indium-doped ZnSe (F-43m) with a dopant concentration of 6.9×10²⁰ atoms/cm³ (3.12% of the zinc replaced), periodic array of neutral dopants, at the undoped r2SCAN lattice / r2SCAN meta-GGA (remark: not checked against measurements) / mean linear lattice strain if the cell were freed: 0.487 % / linear lattice strain per dopant density: 7.08 Å³ / calculated change in the band gap from the dopants' lattice strain alone: -0.063 eV
InAlP2 (P-4m2) with Te on 3.12% of the P sites (6.8×10²⁰ cm⁻³), ordered alloy, periodic array of neutral dopants, at the undoped r2SCAN lattice / r2SCAN meta-GGA (remark: not checked against measurements; rough, as the carriers share unlike valleys) / mean linear lattice strain if the cell were freed: 0.328 % / lattice strain along c if the cell were freed: 0.650 % / lattice strain perpendicular to c if the cell were freed: 0.167 % / linear lattice strain per dopant density: 4.83 Å³ / calculated change in the band gap from the dopants' lattice strain alone: 0.001 eV
AlP (F-43m) with Cd on 1.56% of the Al sites (3.8×10²⁰ cm⁻³), periodic array of neutral dopants, at the undoped r2SCAN lattice / r2SCAN meta-GGA (remark: not checked against measurements) / mean linear lattice strain if the cell were freed: 0.109 % / linear lattice strain per dopant density: 2.86 Å³ / calculated change in the band gap from the dopants' lattice strain alone: 0.006 eV
nitrogen-doped InP (F-43m) with a dopant concentration of 6.1×10²⁰ atoms/cm³ (3.12% of the phosphorus replaced), periodic array of neutral dopants, at the undoped r2SCAN+rVV10 lattice / r2SCAN meta-GGA (remark: not checked against measurements) / mean linear lattice strain if the cell were freed: -0.488 % / linear lattice strain per dopant density: -7.96 Å³ / calculated change in the band gap from the dopants' lattice strain alone: 0.085 eV
2H-MoTe2 (P63/mmc) with a substitutional Br_Te density of 2.6×10²⁰ cm⁻³ (1% of the Te sublattice), bulk layered crystal, periodic array of neutral dopants, at the undoped r2SCAN+rVV10 lattice, site symmetry m / r²SCAN+rVV10 (remark: not checked against measurements; another form is close in energy, and other methods may prefer it) / mean linear lattice strain if the cell were freed: -0.009 % / lattice strain along c if the cell were freed: -0.045 % / lattice strain perpendicular to c if the cell were freed: 0.009 % / linear lattice strain per dopant density: -0.34 Å³ / calculated change in the band gap from the dopants' lattice strain alone: -0.003 eV
AlN (space group P6_3mc) doped with 6.7×10²⁰ cm⁻³ of S replacing 1.39% of the N atoms, periodic array of neutral dopants, at the undoped r2SCAN lattice, site symmetry m / r2SCAN meta-GGA (remark: not checked against measurements) / mean linear lattice strain if the cell were freed: 0.324 % / lattice strain along c if the cell were freed: 0.445 % / lattice strain perpendicular to c if the cell were freed: 0.264 % / linear lattice strain per dopant density: 4.86 Å³ / calculated change in the band gap from the dopants' lattice strain alone: -0.079 eV
2H-MoTe2 (P63/mmc) with a substitutional W_Mo density of 5.4×10²⁰ cm⁻³ (4.17% of the Mo sublattice), bulk layered crystal, periodic array of neutral dopants, at the undoped r2SCAN+rVV10 lattice / r²SCAN+rVV10 (remark: not checked against measurements) / mean linear lattice strain if the cell were freed: 0.000 % / lattice strain along c if the cell were freed: -0.002 % / lattice strain perpendicular to c if the cell were freed: 0.001 % / linear lattice strain per dopant density: 0.00 Å³ / calculated change in the band gap from the dopants' lattice strain alone: 0.000 eV